Calculated properties

L21 PrAg2In; r²SCAN; shear modulus 23.1 GPa; Young's modulus 63.1 GPa; ν 0.36; mass per unit volume 8.66 g/cc; bulk modulus −V(∂P/∂V) 77.1 GPa; A^U 0.41